Calculated properties

Compound; System; Theory; Remark; Result
Al(EtCp)Cl2 adsorbed on Al-terminated RuAl(100); -; rev-vdW-DF2; -; "shortest bond from adsorbate Al to surface Ru 2.57 Å; shortest bond from adsorbate Al to surface Al 2.75 Å; shortest bond from adsorbate C to surface Al 2.06 Å; shortest bond from adsorbate Cl to surface Al 2.40 Å; longest C-C bond length within the adsorbate 1.57 Å; Al-C bond length within the adsorbate 2.00 Å"
Al(NMe2)3 adsorbed on Ru(0001), with a full layer of H in fcc hollows; intact molecule, surface coverage 0.99 nm^-2; rev-vdW-DF2; a bond of the surface opens; shortest bond from adsorbate Al to surface Ru 2.65 Å